We ran the study of a defect (r2SCAN, against HSE06's band edges) on Na on Ca's site in CaUO4 (R-3m) and found that its defect formation energy at mid-gap under the most favorable growth conditions is 0.69 eV.